DFT results

Calculations on amorphous Sb22Ge20Se31Te27 with r²SCAN+rVV10 (remark: a learned potential made the glass; this method failed its lab check; its conductivities tend to be low) yield an AF thermal conductivity at room temperature of 0.153 W/(m K) and a heat diffusivity at room temperature of 0.120 mm²/s. With r²SCAN+rVV10, we obtain for melt-quenched amorphous aluminum lanthanum magnesium oxide (La/(Al+La+Mg) = 0.37, Mg/(Al+La+Mg) = 0.24) (remark: a learned potential made the glass; this method failed its lab check; its conductivities tend to be low) an AF thermal conductivity at room temperature of 0.857 W/(m K) and a heat diffusivity at room temperature of 0.383 mm²/s. Calculations on melt-quenched amorphous HfZrON (29.6 at.% Hf, 4.4 at.% Zr, 62 at.% O and 4 at.% N) with r²SCAN+rVV10 (remark: a learned potential made the glass; this method failed its lab check; its conductivities tend to be low) yield an AF thermal conductivity at room temperature of 0.836 W/(m K) and a heat diffusivity at room temperature of 0.334 mm²/s. Calculations on melt-quenched amorphous ITZO (In:Zn:Sn = 75:19:6) with r²SCAN+rVV10 (remark: a learned potential made the glass; this method failed its lab check; its conductivities tend to be low) yield an AF thermal conductivity at room temperature of 0.799 W/(m K) and a heat diffusivity at room temperature of 0.316 mm²/s.